Calculated properties

compound, symmetry, case, method, remark, result
triclinic Mo4Cu, No. 2, -, r²SCAN, -, volume per atom 15.0 Å^3/atom
tetragonal Pt2CuAl4, No. 123, -, PET-MAD-S 1.6 (machine-learned potential), -, C44 73.84 GPa; ν_H 0.331; polycrystalline longitudinal elastic wave velocity v_l 4.798 km/s; isotropic aggregate V_S 2.410 km/s; Debye temperature Θ_D from the average sound velocity 324.6 K
LaMgAg, I4/mmm, -, PET-MAD-S 1.6 (machine-learned potential), doubtful: it relaxed to a cell whose proportions differ from the given one's by over 8%, B_0 48 GPa
LaFe2C2, I4/mmm, -, GGA-PBEsol, -, density of states within about 0.2 eV of the Fermi energy 0.680 states/eV per atom; Hill-averaged shear modulus G_H 90.88 GPa; isotropic Young's modulus in the Voigt–Reuss–Hill (VRH) scheme 231.4 GPa; C11 313.6 GPa; C12 96.12 GPa; C13 118.6 GPa
Ti5Al2, C2/m, at 3 GPa, r²SCAN, -, unit-cell edge length a 9.292 Å; unit-cell edge length b 3.845 Å; unit cell dimension c 6.381 Å; density ρ 4.300 g/cm³; mean nearest-neighbor separation 2.776 Å; smallest first-neighbour distance of aluminum 2.787 Å
orthorhombic Ag2CuIn, No. 44, -, r²SCAN, -, volume per atom 16.9 Å^3/atom
Cu2In, C2/c, -, r²SCAN, -, smallest first-neighbour distance of indium 2.674 Å; maximum first-shell bond length around indium 2.925 Å
tetragonal Mg5PdAl, No. 123, -, PET-OMat-S (machine-learned potential), -, E_f -0.21 eV per atom